Calculated properties

Task: estimate the r2SCAN + T-matrix result for Hf substituting for C in 4H-silicon carbide (polytype 4H, h site of the C sublattice, uncharged, relaxed geometry with Hf off-center like a vacancy-adjacent interstitial) (remark: not checked against measurements).
Answer: ν_res, lowest resonant scattering frequency of phonons, sharp or broad, from phase shifts 2.8 THz